At the rev-vdW-DF2 level, Al(N(CH3)2)2(EtCp) adsorbed on Al/Ir-terminated IrAl(110) shows a shortest bond from adsorbate Al to surface Ir of 2.49 Å, a shortest bond from adsorbate Al to surface Al of 2.65 Å, a shortest bond from adsorbate C to surface Ir of 2.18 Å, a shortest bond from adsorbate C to surface Al of 2.27 Å, a shortest bond from adsorbate N to surface Ir of 2.27 Å and a longest C-C bond length within the adsorbate of 1.53 Å.